DFT results

Q: What does RPBE at r²SCAN's lattice give for H in an interstitial position next to O in an interstitial position (H_i–O_i) in zinc-blende Si0.5Ge0.5 (an ordered alloy, charge +1, C1 symmetry) (remark: further local modes may be missing)?
A: The d(O–H) at the defect (64-atom host supercell, 1 k-point) is 0.989 angstrom.

Task: estimate the r²SCAN ΔSCF on r²SCAN+rVV10 geometries result for a Ga atom (in GaHO; bonded to O, and to 4 O of the surface) of the adsorbed product of the step (O)2GaEt* + H2O → (O)2Ga(OH)* + C2H6 (earlier: GaEt3 binds at O-H and loses Et as C2H6, then the grafted group loses Et as C2H6 to another O-H) on hydroxylated (010) surface of β-Ga2O3 with OH densities of 5.8 nm⁻² (terminal) and 5.8 nm⁻² (bridging) (adsorbate coverage of 0.73 per nm²) (remark: its lab check passed, but had no case like this; the product may have lower forms).
Answer: E_B(Ga 2p3/2) − E_B(substrate Ga 2p3/2) -0.05 eV, initial-state Ga 2p3/2 chemical shift referenced to the substrate signal -0.43 eV and final-state component of the Ga 2p3/2 CLS (referenced to the substrate line) 0.38 eV

Q: What does a collision-limit estimate on ωB97M-V//PBE0-D3(BJ) give for the gas-phase reaction Mo(NEtMe)6 → Mo(NEtMe)5 + NEtMe (remark: not checked against measurements; the functionals disagree widely)?
A: The log10(k∞,max/s⁻¹) at 200 °C is 10.9 and the log10(k∞,max/s⁻¹) at 300 °C is 12.9.

Task: estimate the B2GP-PLYP-D3(BJ)//ωB97X-D3(BJ) result for dissociative ionization of gaseous IrF2(NH2) to IrF2⁺ + NH2 + 2e⁻ by electron impact (remark: not checked against measurements).
Answer: E_th (thermochemical, 0 K) 13.31 eV

Task: estimate the PBE0-D3(BJ)/SMD//B3LYP-D4 result for the aqueous oxidation of the Si-H bond of Si-H at a corner of a ten-atom cage cut from silicon and capped with H, as on a (111) face (a cluster model of silicon) by peracetic acid (oxidation in a single elementary step, 1 molar etchant, 3 more waters included explicitly) (remark: this method missed its lab check).
Answer: ΔG of the reactant complex vs. separated reactants (25 °C) 20.7 kJ mol⁻¹, Gibbs energy of activation Δ‡G from separate reactants (T = 25 °C, making Si–O and H–O, breaking Si–H and O–O, transferring 4 H) 104.9 kJ mol⁻¹ and free energy of the product complex with respect to the isolated reactants at 25 °C -377.8 kJ mol⁻¹

Q: What does harmonic transition-state theory on rev-vdW-DF2 give for the reaction Mo((CH3)3CN)2(CH3NCH2)(N(CH3)2)* → Mo((CH3)3CN)2(N(CH3)2)* + CH3NCH2* on Mo(321) (remark: this method missed its lab check on barriers)?
A: The log10 of the forward rate constant in s⁻¹ at 200 °C is 6.9, the log10 of the forward rate constant in s⁻¹ at 300 °C is 8.0, the log10 of the forward rate constant in s⁻¹ at 400 °C is 8.7 and the log10 of the site-normalized backward rate constant in s⁻¹ at unit coverages, 300 °C is -5.6.

Q: What does r²SCAN+rVV10//rev-vdW-DF2 give for the reaction Ru(PhEt)(chd)* → Ru(cyclo[C(CHCH3)CHCHCHCHCH])(chd)* + H* on Ru(10-11) (PhEt: ethylbenzene, chd: 1,3-cyclohexadiene) (remark: the same calculation in rev-vdW-DF2 missed its lab check)?
A: The reaction barrier measured from the adsorbed reactant is 0.34 eV and the transition-state energy referenced to the vapor-phase reactant is -2.24 eV.

Task: estimate the ωB97M-V//ωB97X-D3(BJ) result for gaseous MoCl4.
Answer: ground-state spin multiplicity 3

Q: What does B2GP-PLYP-D3(BJ)//ωB97X-D3(BJ) give for gaseous Ru(EtCp)Et(CO)2 (name: dicarbonyl(ethyl)(ethylcyclopentadienyl)ruthenium) (remark: not checked against measurements)?
A: The adiabatic ionization energy is 7.62 eV, the adiabatic electron affinity is 0.11 eV and the vertical electron detachment energy of the anion is 0.98 eV.

Q: What does r²SCAN on PBEsol geometries give for disorder due to antisite defects in RhAl intermetallic (Pm-3m) (chemical long-range order 0.00 on a scale from 0 for random to 1 for ordered) (remark: the lattice partly rebuilt itself on relaxing; a cell changed shape, which a film might not allow; not fully relaxed)?
A: The approximate percentage of the projected density of states at E_F on Rh atoms is 95 % and the approximate percentage of the projected density of states at E_F on Al atoms is 5 %.

Task: estimate the harmonic transition-state theory on rev-vdW-DF2 result for CCCC_ad → 2 C2_ad on Rh(111) (remark: this method missed its lab check on barriers).
Answer: log10 of the forward rate constant in s⁻¹ at 200 °C -3.3, log10 of the forward rate constant in s⁻¹ at 300 °C -0.5, log10 of the forward rate constant in s⁻¹ at 400 °C 1.5 and log10 of the site-normalized backward rate constant in s⁻¹ at unit coverages, 300 °C 1.1

Task: estimate the transition-state theory on HSE06-D3(BJ)//r²SCAN+rVV10 result for tricarbonyl(trimethylenemethane)ruthenium adsorbed on a full inhibitor layer of aniline (bound by aniline + OH* → C6H6N* + H2O; 2.7 per nm²), less one molecule per cell, on a-TiO2 slab with 4.1 surface OH per nm² (surface cell area 1.46 nm², p = 10 Pa) (remark: not checked against measurements; one patch of a glass that a learned potential made; with estimated vibrations).
Answer: log10 of the fractional coverage of physisorbed or chemisorbed intact molecules in equilibrium with the gas at 250 °C, not counting reactions -6.3

Task: estimate the r²SCAN result for an O atom (bonded to 2 In and 1 Ga; 3.06 Å from the defect) at an O vacancy holding one H (charge -1; as H on metal; the missing O was bonded to 1 In, 2 Ga and 1 Zn; nearest metals Ga at 1.9 Å, Ga at 2.2 Å, In at 2.3 Å, Ga at 2.9 Å and Zn at 3.0 Å) in amorphous InGaZnO4 of low density (4.75 g/cm³) (remark: such values missed their lab check; a learned potential made the glass; metals trap two of the electrons, and in HSE06 such forms are almost never as stable as charge +1).
Answer: electric quadrupole coupling constant C_Q of the O-17 nucleus 6.23 MHz and η_Q 0.27

Task: estimate the RPBE//rev-vdW-DF2 result for the H-transfer step from adsorbed CH3CH2CH2CH to the Ni(111) surface, CH3CH2CH2CH* → CH3CH2CH2C* + H* (remark: not checked against measurements).
Answer: surface reaction energy ΔE, each adsorbate in its own cell -0.55 eV

Q: What does r²SCAN give for wurtzite-type AlN with gadolinium substituted on 16.7% of the cation sites (zero external stress, random alloy modelled by one Al40Gd8N48 SQS)?
A: The v_L along c at constant D is 8.49 km s⁻¹.

Q: What does HSE give for Sn-site K (KSn) in cassiterite (SnO2)?
A: The spectral width of the emission at T = 300 K (h⁺ capture, initial q = -2) is 0.54 eV.